formula & symmetry & case & functional & result \\
\hline
Pd$_3$Si$_2$ & R-3m & - & PBEsol & D(E) averaged from about 0.2 eV below to about 0.2 eV above E$_F$ 0.469 states/eV per atom; VRH shear modulus G 50.18 GPa; Hill-averaged Young's modulus 137.2 GPa; single-crystal elastic constant C11 211.4 GPa; single-crystal elastic constant C12 140.7 GPa; single-crystal elastic constant C13 129.1 GPa \\
TaPd$_2$Pt & P4/mmm & - & LDA & formation enthalpy -0.45 eV per atom \\
Ag$_2$W$_3$Mo$_3$O$_{16}$ & C2 & - & HSE06 & calculated bandgap 0.00 eV \\
CaFe2Si2 & I4/mmm & -1% uniaxial strain along [100] & PET-OMat-S (machine-learned potential) & energy relative to the unstrained structure 0.737 meV/atom; σ (uniaxial, tension positive) -1.463 GPa \\